Simulation summary

| Crystal | System | Theory | Charge on Cu in the first product from Hirshfeld population analysis [e] | d(N–H) of the new bond in the second product [Å] | Mayer bond index for the N-H bond formed in the second product | Partial atomic charge of nitrogen in the second product (Hirshfeld method) [e] |
|---|---|---|---|---|---|---|
| Cu(iPr-amd) + NH2 → Cu(CH3CH(CH3)NC(CH2)NCH(CH3)CH3) + NH3 (gas-phase abstraction) | iPr-amd: N,N'-diisopropylacetamidinate | ωB97X-D3(BJ) | 0.37 | 1.01 | 1.00 | -0.33 |